DFT results

A (110) slab of tetragonal HfTa3WC5 (hafnium tantalum tungsten carbide) (I4mm) (film thickness 6.7 Å) was studied in rev-vdW-DF2 (remark: doubtful: it includes the strain energy of another functional's geometry), where its surface formation energy equals 1.89 J m-2.

A (001) slab of cubic SrPdP (strontium palladium phosphide) (P2_13) (film thickness 6.4 Å) was studied in PET-OMat-S (machine-learned potential), where its surface formation energy equals 0.83 J m-2.